Q: What does r2SCAN give for Cs$_{2}$SrPb$_{2}$Se$_{4}$ [#12]?
A: The formation enthalpy is -1.29 eV/atom.

Task: estimate the HSE06 result for Ta$_{5}$Pd [#65].
Answer: DOS near E$_{F}$ (about ±0.2 eV) 0.616 states/eV per atom

Task: estimate the G0W0+BSE result for BaSrScNbO$_{6}$ [#8] (+1% (001) biaxial strain).
Answer: binding energy E$_{bind}$ of the lowest momentum-direct exciton 0.531 eV and RI at 589 nm (incl. excitons) 2.230

Task: estimate the MACE-MPA-0 (machine-learned potential) result for Mg$_{3}$Ga$_{2}$O$_{6}$ [#160].
Answer: incompressibility 143 GPa